Simulation summary

orthorhombic TaW2 (Fmmm), -1% strain applied along the [100] axis
functional: DFT (PBEsol)
average DOS within approximately ±0.2 eV of the Fermi level: 0.437 states/eV per atom
mean Fermi velocity ⟨vF⟩: 8.026 10⁵ m/s
E_strained − E_unstrained: 1.926 meV per atom
uniaxial stress (tension positive): -3.671 GPa

tetragonal O6Pb2RuTi (I4/m), +1.6% strain applied along the [001] axis
functional: r2SCAN meta-GGA
average DOS within approximately ±0.2 eV of the Fermi level: 0.243 states/eV per atom
spin polarization near the Fermi level: -100 %
maximum local spin moment: 1.106 Bohr magnetons
E_strained − E_unstrained: 1.954 meV per atom
uniaxial stress (tension positive): 3.221 GPa

Ta2CrN3 (P-6m2), at 4 GPa
functional: LAK
average DOS within approximately ±0.2 eV of the Fermi level: 0.462 states/eV per atom

tetragonal Ca2NbO6Sb (P4/mmm)
functional: BLYP
average DOS within approximately ±0.2 eV of the Fermi level: 0.146 states/eV per atom

trigonal MoS2Se2Ti (P3m1)
functional: DFT (PBE)
remark: doubtful
average DOS within approximately ±0.2 eV of the Fermi level: 0.214 states/eV per atom

trigonal Ag2MnO4Si (P-3m1)
functional: PBE+U
average DOS within approximately ±0.2 eV of the Fermi level: 0.171 states/eV per atom
spin polarization near the Fermi level: 59.05 %
maximum local spin moment: 3.285 Bohr magnetons

TaPbSe2 (P-6m2), -3% uniaxial strain along [11-20]
functional: DFT-LDA
average DOS within approximately ±0.2 eV of the Fermi level: 0.400 states/eV per atom
mean Fermi velocity ⟨vF⟩: 5.057 10⁵ m/s
uniaxial stress (tension positive): -4.311 GPa

HfPTe2Ti, isolated sheet
functional: DFT (PBE)
average DOS within approximately ±0.2 eV of the Fermi level: 0.439 states/eV per atom

hcp Ru (P63/mmc)
functional: DFT (PBE)
average DOS within approximately ±0.2 eV of the Fermi level: 0.798 states/eV per atom
mean Fermi velocity ⟨vF⟩: 6.562 10⁵ m/s

trigonal Cu5Nb2Ti3 (P3m1)
functional: LDA (VWN)
average DOS within approximately ±0.2 eV of the Fermi level: 0.996 states/eV per atom

GdPt4In (F-43m), -0.75% biaxial strain in the (001) plane
functional: rSCAN
average DOS within approximately ±0.2 eV of the Fermi level: 0.516 states/eV per atom
spin polarization near the Fermi level: 6.17 %
maximum local spin moment: 6.784 Bohr magnetons

ZrHfN2 (P-6m2)
functional: LDA (VWN)
average DOS within approximately ±0.2 eV of the Fermi level: 0.259 states/eV per atom

tetragonal cadmium (I4/mmm)
functional: TPSS
average DOS within approximately ±0.2 eV of the Fermi level: 0.296 states/eV per atom
mean Fermi velocity ⟨vF⟩: 14.65 10⁵ m/s

trigonal As2CrV (P-3m1)
functional: DFT (PBE)
average DOS within approximately ±0.2 eV of the Fermi level: 0.658 states/eV per atom
mean Fermi velocity ⟨vF⟩: 2.603 10⁵ m/s
spin polarization near the Fermi level: 4.40 %
maximum local spin moment: 2.360 Bohr magnetons

orthorhombic Hg2Se2TeZn (Immm)
functional: DFT (PBE)
average DOS within approximately ±0.2 eV of the Fermi level: 0.456 states/eV per atom

triclinic ordered HfS0.5Se1.5 (P1), lattice fixed to that of Pt2SSe3
functional: rev-vdW-DF2
average DOS within approximately ±0.2 eV of the Fermi level: 0.124 states/eV per atom